Computed values

* Pm-3m BaMoO3(110) deposited on P-3m1 tantalum hemicarbide (01-11): r2SCAN+rVV10 ideal work of separation 2.39 J/m^2, shortest film–substrate distance 2.02 angstrom, V_CPD -0.91 eV
* Pm-3m ScRh3(100) deposited on Fm-3m erbium antimonide (100): r2SCAN+rVV10 ideal work of separation 3.02 J/m^2, shortest film–substrate distance 2.57 angstrom, V_CPD 0.83 eV